Simulation summary

[DFT-r2SCAN] Si dangling bond with three Si back-bonds in the near-interface region of Si(001) covered by Al2O3, 0.5 Å into the Si from interface 2, the lower (001) face of Si against Al2O3, total charge 0, reaction: Si-F + H2O → Si-OH + HF (remark: one path at one site in one model; only H's modes are counted, with one too many at the saddle; not checked against measurements): forward-barrier shift from zero-point motion with hydrogen = -0.063 eV, ZPE(TS) − ZPE(initial state), D isotope = -0.045 eV, zero-point energy correction to the reverse barrier for hydrogen = -0.018 eV, ZPE correction to the reverse activation energy (D) = -0.013 eV, ZPE(final state) − ZPE(initial state), H isotope = -0.045 eV, ZPE correction to the reaction energy (D) = -0.032 eV
[DFT-r2SCAN] O_3≡Si• defect near the SiO2/Si(001) interface (model 3), 3.6 Å into the amorphous SiO2 from interface 2, total charge 0, reaction: Si• + H2S → Si-SH + H (remark: one path at one site in one model; only H's modes are counted, with one too many at the saddle; not checked against measurements): forward-barrier shift from zero-point motion with hydrogen = -0.147 eV, ZPE(TS) − ZPE(initial state), D isotope = -0.104 eV, zero-point energy correction to the reverse barrier for hydrogen = 0.032 eV, ZPE correction to the reverse activation energy (D) = 0.023 eV, ZPE(final state) − ZPE(initial state), H isotope = -0.179 eV, ZPE correction to the reaction energy (D) = -0.127 eV
[rev-vdW-DF2] reaction Al(CH3CH(CH2)CH3)3* → Al(CH3CH(CH2)CH3)2* + CH3CH(CH2)CH3* on Al-terminated θ-CuAl2(001) precovered with 1.6 dmap per nm², 1.83 nm² cell, dmap: 1-dimethylamino-2-propoxide (remark: the surface itself rearranges; the layer rearranges into a higher form than its reference, and a lower one may exist): zero-point energy correction to the forward activation energy = 0.01 eV
[DFT-r2SCAN] near-interface Ge dangling bond with two Si and one Ge back-bonds at SiO2 on strain-relaxed Si0.75Ge0.25(001), 1.4 Å into the Si0.75Ge0.25 from interface 1, total charge 0, reaction: Ge• + HF → Ge-F + H (remark: one path at one site in one model; the released atom ends up bonded, not free; only H's modes are counted; not checked against measurements): forward-barrier shift from zero-point motion with hydrogen = -0.199 eV, ZPE(TS) − ZPE(initial state), D isotope = -0.141 eV, zero-point energy correction to the reverse barrier for hydrogen = -0.106 eV, ZPE correction to the reverse activation energy (D) = -0.075 eV, ZPE(final state) − ZPE(initial state), H isotope = -0.093 eV, ZPE correction to the reaction energy (D) = -0.066 eV